First-principles data

Compound & Functional & In-S distance (new bond in the first product) [Å] & In-S Mayer bond order (new bond in the first product) & Hirshfeld charge on the In in the first product [e] & H-C distance (new bond in the second product) [Å] & H-C Mayer bond order (new bond in the second product) \\
\hline
gas-phase reaction InCp + CH$_{3}$SH = In(CH$_{3}$S) + CpH & ωB97X-D3(BJ) & 2.44 & 0.99 & 0.28 & 1.11 & 0.92 \\